Relaxed structures from a DFT study of interstitial Ni at the Ga core of the Lomer edge dislocation in GaAs (F-43m)

They can include metastable forms and reference structures, such as a clean host or a free molecule. Learned potentials proposed many of the starting structures, and made any amorphous part.

The defect in the dipole's cell (As280Ga280Ni, charge +1, net moment 1 μB), relaxed in r2SCAN:
561
Lattice="19.9079 -20.1493 -2.0116 19.9108 20.1493 1.9971 0 0 16.0337" pbc="T T T"
Ga 19.949 -18.005 -0.007
As 22.047 -16.565 -0.009
As 18.075 -16.512 -0.008
Ga 20.444 -12.251 -0.009
Ga 24.437 -12.282 -0.01
Ga 16.547 -12.142 -0.006
Ga 12.634 -11.98 -0.004
As 26.511 -10.876 -0.009
As 18.535 -10.756 -0.007
As 22.456 -10.813 -0.011
As 10.617 -10.677 -0.003
As 14.64 -10.678 -0.005
Ga 8.628 -6.685 -0.006
Ga 12.597 -6.674 -0.009
Ga 16.499 -6.564 -0.007
Ga 20.37 -6.477 -0.008
Ga 24.378 -6.465 -0.009
Ga 28.468 -6.372 -0.01
Ga 32.579 -6.373 -0.011
As 10.606 -5.361 -0.005
As 6.713 -5.245 0.001
As 14.501 -5.223 -0.006
As 18.356 -5.038 -0.007
As 22.318 -5.026 -0.008
As 26.356 -4.972 -0.01
As 34.69 -4.974 -0.011
As 30.524 -4.85 -0.011
Ga 11.862 -1.238 0.018
Ga 5.488 -0.877 0.031
Ga 1.52 -0.753 0
Ga 15.693 -0.824 -0.003
Ga 19.698 -0.744 -0.006
Ga 23.731 -0.698 -0.008
Ga 37.316 -0.7 -0.013
Ga 27.821 -0.619 -0.01
Ga 33.23 -0.62 -0.012
Ga 9.432 -1.204 0.09
As 7.658 0.5 0.09
As 19.553 -19.404 1.997
Ga 18.293 -15.096 1.997
Ga 22.259 -15.14 1.996
As 20.33 -13.673 1.996
As 24.346 -13.733 1.996
As 16.478 -13.519 1.998
Ga 18.532 -9.361 1.996
Ga 22.457 -9.366 1.994
Ga 26.5 -9.385 1.995
Ga 30.525 -9.391 1.995
Ga 10.617 -9.334 2
Ga 14.627 -9.331 1.997
As 8.607 -8.019 2.001
As 12.622 -8.013 1.998
As 16.579 -7.932 1.997
As 20.472 -7.9 1.996
As 24.463 -7.925 1.995
As 28.511 -7.869 1.994
Ga 10.623 -4.046 2.009
Ga 6.821 -3.885 2.002
Ga 14.398 -3.869 2.003
Ga 18.167 -3.628 1.998
Ga 22.133 -3.596 1.996
Ga 26.222 -3.517 1.994
Ga 34.825 -3.519 1.993
Ga 30.524 -3.357 1.993
As 8.782 -2.55 2.017
As 12.444 -2.526 2.013
As 5.089 -2.249 2.03
As 16.115 -2.215 2
As 20.051 -2.148 1.998
As 24.06 -2.116 1.996
As 36.986 -2.118 1.991
As 28.224 -2.021 1.994
As 32.825 -2.021 1.993
Ga 13.072 1.915 2.006
Ga 8.233 1.989 2.033
Ga 4.052 2.096 2.005
Ga 17.187 2.099 1.999
Ga 21.195 2.145 1.997
Ga 25.132 2.205 1.996
Ga 35.924 2.206 1.99
Ga 28.795 2.682 1.994
Ga 32.261 2.682 1.993
As 10.639 3.139 1.997
As 6.242 3.479 2.001
As 15.001 3.475 2.002
As 19.101 3.585 1.998
As 23.071 3.636 1.997
As 26.771 3.932 1.995
As 34.284 3.933 1.992
As 30.528 4.278 1.993
Ga 8.602 7.738 2.008
Ga 12.64 7.738 2.008
Ga 16.71 7.867 2.001
Ga 20.701 7.896 1.998
Ga 24.596 8.004 1.996
Ga 28.512 8.168 1.995
As 10.62 9.255 2.003
As 14.635 9.274 2.003
As 18.688 9.334 1.999
As 22.608 9.391 1.997
As 26.503 9.467 1.996
Ga 24.626 13.568 1.997
Ga 16.758 13.68 2
Ga 20.76 13.661 1.998
As 18.816 15.118 1.999
As 22.771 15.096 1.999
Ga 19.949 -18.003 4.001
As 22.045 -16.565 4
As 18.074 -16.511 4.001
Ga 24.432 -12.277 3.999
Ga 20.441 -12.249 4
Ga 16.546 -12.141 4.002
Ga 12.633 -11.979 4.003
As 26.51 -10.877 3.998
As 18.533 -10.754 4.001
As 22.453 -10.81 3.999
As 10.617 -10.676 4.004
As 14.639 -10.677 4.001
Ga 8.633 -6.684 4.008
Ga 12.604 -6.679 4.008
Ga 16.503 -6.567 4.004
Ga 20.372 -6.478 4.001
Ga 24.379 -6.465 3.999
Ga 28.468 -6.372 3.998
Ga 32.58 -6.372 3.997
As 10.616 -5.371 4.014
As 6.725 -5.235 4.011
As 14.507 -5.228 4.007
As 18.358 -5.039 4.002
As 22.319 -5.026 4
As 26.356 -4.972 3.998
As 34.692 -4.973 3.997
As 30.524 -4.85 3.997
Ga 9.402 -1.23 4.002
Ga 11.836 -1.237 4.007
Ga 5.545 -0.824 4.007
Ga 15.685 -0.823 4.004
Ga 1.534 -0.746 4.008
Ga 19.696 -0.743 4.002
Ga 23.73 -0.698 4
Ga 37.32 -0.699 3.995
Ga 27.821 -0.619 3.999
Ga 33.231 -0.619 3.997
As 7.753 0.534 3.993
As 13.484 0.529 4.006
As 3.675 0.694 4.008
As 17.557 0.696 4.002
As 21.588 0.745 4.001
As 25.624 0.817 4.001
As 35.429 0.819 3.995
As 29.284 1.345 3.998
As 31.77 1.346 3.997
Ga 10.618 4.656 4.015
Ga 6.404 4.922 4.01
Ga 14.832 4.916 4.007
Ga 18.885 5.007 4.003
Ga 22.852 5.051 4.001
Ga 26.681 5.304 3.999
Ga 34.374 5.305 3.996
Ga 30.528 5.577 3.998
As 8.582 6.226 4.007
As 12.655 6.224 4.006
As 16.796 6.413 4.004
As 20.814 6.474 4.002
As 24.666 6.628 4
As 28.518 6.835 3.999
As 32.538 6.836 3.997
Ga 14.642 10.763 4.006
Ga 18.683 10.778 4.004
Ga 22.606 10.782 4.002
Ga 26.514 10.812 3.999
As 16.677 12.221 4.005
As 20.665 12.242 4.003
As 24.56 12.207 4.003
As 12.63 12.28 4.005
Ga 19.001 16.549 4.003
Ga 22.952 16.496 4.011
As 21.083 17.994 4.003
As 19.553 -19.404 6.005
Ga 18.292 -15.094 6.005
Ga 22.259 -15.14 6.003
As 20.33 -13.672 6.005
As 24.346 -13.733 6.001
As 16.477 -13.517 6.007
Ga 18.535 -9.363 6.007
Ga 22.457 -9.366 6.004
Ga 26.5 -9.385 6.001
Ga 30.525 -9.391 6
Ga 10.619 -9.337 6.009
Ga 14.632 -9.337 6.008
As 8.607 -8.026 6.01
As 12.628 -8.023 6.009
As 16.582 -7.936 6.007
As 20.473 -7.901 6.006
As 24.464 -7.925 6.003
As 28.511 -7.869 6.002
Ga 10.615 -4.027 6.01
Ga 6.841 -3.865 6.01
Ga 14.391 -3.863 6.008
Ga 18.166 -3.627 6.006
Ga 22.133 -3.596 6.004
Ga 26.222 -3.517 6.003
Ga 34.827 -3.518 6.001
Ga 30.525 -3.357 6.002
As 8.787 -2.509 6.007
As 12.44 -2.513 6.009
As 5.118 -2.217 6.01
As 16.114 -2.215 6.006
As 20.051 -2.148 6.006
As 24.06 -2.116 6.004
As 36.99 -2.117 5.999
As 28.224 -2.021 6.003
As 32.827 -2.021 6.001
Ga 8.19 1.918 6.008
Ga 13.053 1.916 6.008
Ga 4.055 2.101 6.011
Ga 17.183 2.099 6.006
Ga 21.194 2.145 6.005
Ga 25.131 2.205 6.005
Ga 35.924 2.207 5.999
Ga 28.794 2.682 6.003
Ga 32.261 2.682 6.001
As 10.619 3.115 6.009
As 6.244 3.47 6.009
As 14.994 3.47 6.008
As 19.099 3.584 6.006
As 23.07 3.636 6.006
As 26.771 3.932 6.003
As 34.283 3.933 6.001
As 30.527 4.279 6.002
Ga 8.601 7.733 6.009
Ga 12.634 7.73 6.009
Ga 16.708 7.866 6.007
Ga 20.7 7.895 6.006
Ga 24.597 8.004 6.003
Ga 28.513 8.168 6.002
As 10.617 9.252 6.009
As 14.631 9.27 6.008
As 18.686 9.333 6.007
As 22.608 9.39 6.005
As 26.504 9.467 6.003
Ga 24.639 13.576 6.007
Ga 16.761 13.681 6.008
Ga 20.762 13.662 6.01
As 18.819 15.119 6.007
As 22.776 15.095 6.014
Ga 19.949 -18.004 8.009
As 22.046 -16.564 8.008
As 18.074 -16.511 8.009
Ga 20.444 -12.251 8.011
Ga 24.436 -12.281 8.007
Ga 16.547 -12.141 8.013
Ga 12.634 -11.979 8.013
As 26.511 -10.876 8.006
As 18.535 -10.755 8.012
As 22.456 -10.813 8.009
As 10.617 -10.676 8.015
As 14.64 -10.677 8.015
Ga 8.633 -6.684 8.012
Ga 12.603 -6.679 8.01
Ga 16.503 -6.567 8.01
Ga 20.372 -6.477 8.009
Ga 24.379 -6.465 8.007
Ga 28.468 -6.372 8.006
Ga 32.58 -6.373 8.005
As 10.615 -5.371 8.007
As 6.725 -5.235 8.008
As 14.507 -5.228 8.009
As 18.358 -5.039 8.01
As 22.319 -5.026 8.009
As 26.357 -4.972 8.007
As 34.692 -4.974 8.004
As 30.525 -4.85 8.006
Ga 9.402 -1.228 8.011
Ga 11.836 -1.237 8.011
Ga 5.545 -0.824 8.012
Ga 15.685 -0.823 8.009
Ga 1.534 -0.747 8.016
Ga 19.696 -0.743 8.01
Ga 23.73 -0.698 8.008
Ga 37.32 -0.699 8.003
Ga 27.821 -0.619 8.007
Ga 33.231 -0.619 8.005
As 7.752 0.535 8.024
As 13.484 0.53 8.009
As 3.675 0.694 8.015
As 17.557 0.695 8.009
As 21.588 0.745 8.009
As 25.624 0.817 8.009
As 35.429 0.819 8.003
As 29.284 1.345 8.007
As 31.77 1.346 8.005
Ga 10.618 4.656 8.004
Ga 6.404 4.922 8.009
Ga 14.832 4.916 8.008
Ga 18.885 5.007 8.01
Ga 22.852 5.052 8.009
Ga 26.681 5.305 8.007
Ga 34.374 5.306 8.005
Ga 30.528 5.578 8.006
As 8.582 6.226 8.012
As 12.655 6.224 8.011
As 16.796 6.413 8.011
As 20.814 6.474 8.01
As 24.666 6.629 8.008
As 28.518 6.836 8.007
As 32.538 6.838 8.005
Ga 14.641 10.762 8.01
Ga 18.681 10.775 8.011
Ga 22.607 10.782 8.009
Ga 26.514 10.808 8.008
As 16.677 12.221 8.011
As 20.663 12.238 8.01
As 24.562 12.206 8.008
As 12.63 12.28 8.012
Ga 22.973 16.519 8.009
Ga 19.006 16.55 8.011
As 21.09 17.999 8.009
As 19.547 -19.404 10.013
Ga 18.295 -15.096 10.014
Ga 22.265 -15.144 10.014
As 20.335 -13.676 10.015
As 24.353 -13.737 10.014
As 16.48 -13.52 10.016
Ga 18.532 -9.36 10.016
Ga 22.457 -9.366 10.012
Ga 26.501 -9.385 10.01
Ga 30.526 -9.39 10.008
Ga 10.617 -9.334 10.018
Ga 14.627 -9.33 10.018
As 8.607 -8.019 10.02
As 12.621 -8.012 10.02
As 16.579 -7.932 10.017
As 20.472 -7.9 10.014
As 24.464 -7.925 10.011
As 28.512 -7.869 10.01
Ga 10.623 -4.046 10.012
Ga 6.82 -3.886 10.018
Ga 14.399 -3.87 10.013
Ga 18.167 -3.627 10.014
Ga 22.134 -3.596 10.013
Ga 26.222 -3.517 10.011
Ga 34.825 -3.519 10.009
Ga 30.524 -3.357 10.01
As 8.781 -2.55 9.992
As 12.445 -2.526 10.005
As 5.087 -2.251 9.99
As 16.115 -2.215 10.013
As 20.051 -2.148 10.014
As 24.06 -2.117 10.013
As 36.986 -2.118 10.007
As 28.224 -2.021 10.011
As 32.825 -2.021 10.009
Ga 13.071 1.915 10.01
Ga 8.23 1.99 9.985
Ga 4.052 2.096 10.018
Ga 17.187 2.099 10.013
Ga 21.195 2.145 10.013
Ga 25.132 2.205 10.013
Ga 35.924 2.206 10.007
Ga 28.795 2.682 10.011
Ga 32.261 2.682 10.01
As 10.638 3.138 10.021
As 6.24 3.48 10.017
As 15.001 3.475 10.014
As 19.101 3.585 10.014
As 23.071 3.636 10.013
As 26.772 3.932 10.011
As 34.284 3.933 10.009
As 30.528 4.279 10.01
Ga 8.602 7.738 10.011
Ga 12.639 7.738 10.01
Ga 16.709 7.866 10.014
Ga 20.701 7.895 10.014
Ga 24.597 8.004 10.013
Ga 28.513 8.168 10.012
As 10.62 9.255 10.015
As 14.635 9.274 10.014
As 18.687 9.333 10.015
As 22.609 9.39 10.012
As 26.505 9.467 10.014
Ga 24.638 13.576 10.009
Ga 16.76 13.68 10.015
Ga 20.761 13.661 10.01
As 18.819 15.119 10.013
As 22.775 15.095 10.003
Ga 9.435 -1.215 11.926
As 7.657 0.491 11.917
Ga 19.957 -18.007 12.018
As 22.065 -16.574 12.016
As 18.081 -16.513 12.018
Ga 24.436 -12.278 12.016
Ga 20.443 -12.25 12.017
Ga 16.548 -12.142 12.019
Ga 12.634 -11.98 12.021
As 26.511 -10.874 12.015
As 18.534 -10.755 12.019
As 22.456 -10.811 12.016
As 10.617 -10.677 12.021
As 14.639 -10.678 12.02
Ga 8.629 -6.684 12.027
Ga 12.596 -6.672 12.027
Ga 16.498 -6.564 12.022
Ga 20.37 -6.477 12.017
Ga 24.379 -6.465 12.016
Ga 28.468 -6.372 12.015
Ga 32.579 -6.373 12.014
As 10.605 -5.357 12.028
As 6.714 -5.245 12.02
As 14.501 -5.222 12.023
As 18.356 -5.038 12.018
As 22.318 -5.026 12.017
As 26.356 -4.972 12.015
As 34.69 -4.974 12.013
As 30.524 -4.851 12.014
Ga 11.864 -1.241 12
Ga 5.485 -0.88 11.988
Ga 1.52 -0.753 12.024
Ga 15.692 -0.824 12.017
Ga 19.698 -0.744 12.018
Ga 23.731 -0.698 12.017
Ga 37.316 -0.7 12.012
Ga 27.821 -0.619 12.015
Ga 33.23 -0.62 12.013
As 13.493 0.536 12.015
As 3.66 0.685 12.018
As 17.561 0.697 12.018
As 21.59 0.745 12.017
As 25.625 0.817 12.017
As 35.427 0.82 12.012
As 29.284 1.345 12.015
As 31.77 1.346 12.014
Ga 10.635 4.695 12.006
Ga 6.419 4.926 12.018
Ga 14.838 4.917 12.018
Ga 18.887 5.007 12.018
Ga 22.853 5.051 12.018
Ga 26.682 5.304 12.016
Ga 34.376 5.305 12.013
Ga 30.529 5.577 12.015
As 8.588 6.239 12.019
As 12.67 6.24 12.016
As 16.799 6.414 12.02
As 20.815 6.474 12.018
As 24.666 6.628 12.016
As 28.518 6.835 12.016
As 32.539 6.836 12.014
Ga 14.641 10.762 12.019
Ga 18.682 10.777 12.018
Ga 22.606 10.782 12.015
Ga 26.514 10.812 12.017
As 16.677 12.221 12.019
As 20.665 12.242 12.016
As 24.56 12.208 12.013
As 12.631 12.28 12.02
Ga 19 16.548 12.018
Ga 22.951 16.495 12.007
As 21.082 17.994 12.015
As 19.547 -19.405 14.022
Ga 18.295 -15.096 14.022
Ga 22.265 -15.144 14.019
As 20.335 -13.676 14.02
As 24.353 -13.737 14.016
As 16.48 -13.519 14.024
Ga 18.533 -9.362 14.023
Ga 22.457 -9.366 14.02
Ga 26.501 -9.385 14.02
Ga 30.526 -9.39 14.02
Ga 10.617 -9.338 14.026
Ga 14.629 -9.335 14.024
As 8.605 -8.026 14.027
As 12.624 -8.019 14.025
As 16.579 -7.934 14.024
As 20.472 -7.9 14.022
As 24.464 -7.925 14.02
As 28.511 -7.869 14.019
Ga 10.654 -4.022 14.031
Ga 6.79 -3.896 14.028
Ga 14.391 -3.86 14.026
Ga 18.166 -3.628 14.022
Ga 22.133 -3.596 14.021
Ga 26.222 -3.517 14.019
Ga 34.824 -3.52 14.018
Ga 30.523 -3.358 14.019
As 8.76 -2.551 14.02
As 12.445 -2.485 14.027
As 5.087 -2.232 14.027
As 16.115 -2.213 14.024
As 20.05 -2.148 14.022
As 24.06 -2.117 14.021
As 36.985 -2.119 14.016
As 28.224 -2.021 14.02
As 32.825 -2.022 14.018
Ni 8.328 -0.227 14.012
Ga 13.083 1.912 14.025
Ga 4.065 2.068 14.028
Ga 8.319 2.087 14.037
Ga 17.19 2.099 14.023
Ga 21.197 2.145 14.022
Ga 25.133 2.205 14.021
Ga 35.927 2.206 14.016
Ga 28.796 2.683 14.019
Ga 32.263 2.682 14.018
As 10.679 3.198 14.028
As 6.271 3.464 14.025
As 15.006 3.477 14.025
As 19.104 3.586 14.023
As 23.072 3.636 14.022
As 26.772 3.932 14.02
As 34.286 3.933 14.018
As 30.53 4.278 14.019
Ga 8.605 7.741 14.026
Ga 12.639 7.739 14.025
Ga 16.711 7.867 14.024
Ga 20.701 7.896 14.022
Ga 24.596 8.004 14.02
Ga 28.512 8.168 14.02
As 10.621 9.257 14.026
As 14.635 9.274 14.025
As 18.688 9.334 14.023
As 22.609 9.391 14.02
As 26.503 9.467 14.02
Ga 24.626 13.568 14.019
Ga 16.758 13.679 14.024
Ga 20.759 13.661 14.022
As 18.816 15.118 14.022
As 22.771 15.096 14.019
As 13.494 0.536 16.034
As 3.66 0.685 16.039
As 17.561 0.697 16.028
As 21.589 0.745 16.026
As 25.625 0.817 16.026
As 35.427 0.819 16.02
As 29.284 1.345 16.023
As 31.77 1.346 16.022
Ga 10.636 4.697 16.047
Ga 6.419 4.925 16.034
Ga 14.839 4.917 16.031
Ga 18.888 5.008 16.028
Ga 22.853 5.051 16.026
Ga 26.682 5.304 16.024
Ga 34.376 5.305 16.022
Ga 30.529 5.577 16.023
As 8.588 6.238 16.033
As 12.671 6.241 16.036
As 16.8 6.415 16.029
As 20.816 6.475 16.027
As 24.667 6.629 16.025
As 28.518 6.835 16.024
As 32.539 6.836 16.022
Ga 14.641 10.762 16.03
Ga 18.681 10.777 16.028
Ga 22.604 10.78 16.026
Ga 26.511 10.808 16.025
As 16.676 12.221 16.029
As 20.664 12.241 16.027
As 24.557 12.205 16.025
As 12.63 12.28 16.03
Ga 18.999 16.547 16.027
Ga 22.955 16.501 16.026
As 21.08 17.992 16.026
